Calculated properties

triclinic AgV2O6 (100) surface [P-1]
functional: r²SCAN+U+rVV10
surface formation energy: 0.4 J/m2

tetragonal LiBa2YH4O2 (112) surface [I4/mmm]
functional: r2SCAN meta-GGA
surface formation energy: 0.5 J/m2

monoclinic PbVO3(OH) [Pc], (011) surface
functional: r²SCAN+rVV10
surface formation energy: 0.5 J/m2

hexagonal ScRhTe (11-23) surface [P6_3mc]
functional: r2SCAN meta-GGA
surface formation energy: 0.8 J/m2

orthorhombic Ni4GeB (001) surface [Pnma], non-spin-polarized
functional: r2SCAN meta-GGA
surface formation energy: 1.8 J/m2

orthorhombic Cu2GeSe3 (100) surface [Imm2]
functional: r2SCAN meta-GGA
surface formation energy: 0.3 J/m2

tetragonal PtCuAl4 (201) surface [P4/mmm]
functional: r2SCAN meta-GGA
surface formation energy: 1.5 J/m2

hexagonal LaZn3N3 (10-12) surface [P6_3/mmc]
functional: r2SCAN meta-GGA
surface formation energy: 1.1 J/m2

MoPt2-type VPt2 (001) surface [Immm]
functional: r2SCAN meta-GGA
surface formation energy: 2.2 J/m2

BaZnO2 [P3121], (10-10) surface
functional: r2SCAN meta-GGA
surface formation energy: 1.0 J/m2

cubic ThV26 (310) surface [Im-3m]
functional: r2SCAN meta-GGA
surface formation energy: 2.4 J/m2

tetragonal NaGaSe2 (110) surface [I4/mcm]
functional: r2SCAN meta-GGA
surface formation energy: 0.2 J/m2

monoclinic NaLaTi2O6 (021) surface [C2/m]
functional: r2SCAN meta-GGA
surface formation energy: 1.1 J/m2

tetragonal YHfAu5 (110) surface [P4/nmm]
functional: r2SCAN meta-GGA
surface formation energy: 1.0 J/m2

AgNbO2F2 [Cmmm], (131) surface
functional: r2SCAN meta-GGA
remark: perhaps lowered by a distortion
surface formation energy: 0.3 J/m2

monoclinic Ba2V2Te2O11 (001) surface [P2_1/m]
functional: r2SCAN meta-GGA
surface formation energy: 0.5 J/m2